Calculated properties

The (-2 1 2) face of triclinic Cs6NaPb5Br18 (space group P-1, no. 2) was studied in r2SCAN+rVV10, where its surface energy σ equals 0.3 J m⁻².
tetragonal LiGdSi2N4 (space group I-4, no. 82) was studied in r²SCAN, where its modulus of rigidity (G) equals 80 GPa and its elastic modulus (E) equals 203 GPa.
Within r²SCAN, LiNbTeO6 (space group R3) is found to have an E_form of -2.0 eV atom⁻¹.
triclinic Au4InSb4P8F47 (space group P1, no. 1) was studied in HSE06+D3, where its calculated direct band gap equals 2.94 eV and its volumetric mass density equals 3.92 g cm⁻³.
The (0 0 1) face of triclinic Nb2SeS5 (space group P-1, no. 2) (against: TiO2) was studied in HSE06, with the vacuum from r2SCAN+rVV10, where its ionisation potential at the HSE06 level equals 5.34 eV and its E_vac − E_C (HSE06) equals 4.27 eV.
CdIn4As4S (space group R3m) was studied in HSE06, where its calculated energy gap equals 0.5 eV.
Within r²SCAN, tetragonal CuAlBPN4 (space group I-4, no. 82) is found to have a modulus of rigidity (G) of 163 GPa and an elastic modulus (E) of 406 GPa.
The (1 1 2) face of orthorhombic perovskite YGaO3 was studied in r2SCAN+rVV10, where its surface energy σ equals 1.7 J m⁻².